DD-PBE0 gives O interstitial in 4:1:1 (In:Ga:Zn) amorphous In-Ga-Zn oxide (site that at defect charge 0 hosts a peroxo group, with two O–In bonds of 2.10 and 2.37 Å from one O and two of 2.23 and 2.28 Å from the other) (remark: a learned potential made the glass; not checked against measurements, and a related check on crystals missed; a single hole may be bound too weakly; one site in one model; a lower form of another sort isn't counted) a (-/0) thermodynamic transition level below the conduction band edge of 0.71 eV, a (2-/-) thermodynamic transition level below the conduction band edge of 1.81 eV, an acceptor ionization energy (-/0) of 2.36 eV and a (2-/-) thermodynamic transition level above the valence band edge of 1.25 eV.